First-principles data

a Pca2_1 ZrO2 (001) slab in vacuum (6 cation layers) (P ∥ c, 1×2 supercell of area 53 Å², 2 OH⁻/H⁺ adsorbate pairs on the +/− polar faces, 2 In on Zr sites plus 1 V_O, dopants in the first cation layer at the + face) was studied in r2SCAN+rVV10 (remark: not checked against measurements; includes a lasting rearrangement of the host), where its energy of solution per In ion, bixbyite In2O3 taken up, monoclinic ZrO2 given off equals 0.096 eV per In.